1. telluronevskite (Bi$_{3}$TeSe$_{2}$) (space group P$\bar{3}$m1, No. 164): r2SCAN+rVV10 volumetric mass density 7.98 g cm⁻³, signed distance to the hull of all other phases (positive above) 2 meV/atom, cohesion energy 2.91 eV atom⁻¹, density of states at the Fermi level 0.049 per eV per atom
2. Ag$_{5}$SbS$_{4}$ (space group Cmc2$_{1}$, No. 36): r2SCAN+rVV10 volumetric mass density 6.38 g cm⁻³, signed distance to the hull of all other phases (positive above) 6 meV/atom, cohesion energy 3.27 eV atom⁻¹ [expt.: density 6.173 g/cm³ (stephanite, synthetic crystals, specific gravity)]
3. copper beryllium tin telluride (Cu$_{2}$BeSnTe$_{4}$) (space group I$\bar{4}$2m, No. 121): r2SCAN+rVV10 volumetric mass density 5.97 g cm⁻³, signed distance to the hull of all other phases (positive above) 24 meV/atom, cohesion energy 3.42 eV atom⁻¹, density of states at the Fermi level 0.05 per eV per atom
4. SrYCuTe3 (space group Cmcm, orthorhombic): r2SCAN+rVV10 volumetric mass density 5.87 g cm⁻³, signed distance to the hull of all other phases (positive above) -18 meV/atom, cohesion energy 4.41 eV atom⁻¹
5. Cr$_{5}$Se$_{6}$S$_{2}$ (space group C2/m, No. 12): DFT-r2SCAN volumetric mass density 5.10 g cm⁻³, signed distance to the hull of all other phases (positive above) 16 meV/atom, cohesion energy 3.80 eV atom⁻¹, density of states at the Fermi level 0.29 per eV per atom
6. MoPt2 (space group Immm): r2SCAN+rVV10 volumetric mass density 17.98 g cm⁻³, signed distance to the hull of all other phases (positive above) -71 meV/atom, cohesion energy 6.47 eV atom⁻¹, density of states at the Fermi level 0.59 per eV per atom
7. strontium scandium oxide (Sr$_{3}$Sc$_{4}$O$_{9}$) (space group R3, No. 146): DFT-r2SCAN volumetric mass density 4.45 g cm⁻³, signed distance to the hull of all other phases (positive above) 39 meV/atom, cohesion energy 6.47 eV atom⁻¹
8. tantalum silicide (Ta$_{3}$Si$_{4}$) (space group I4/mmm, No. 139): DFT-r2SCAN volumetric mass density 10.28 g cm⁻³, signed distance to the hull of all other phases (positive above) 191 meV/atom, cohesion energy 6.38 eV atom⁻¹, density of states at the Fermi level 0.38 per eV per atom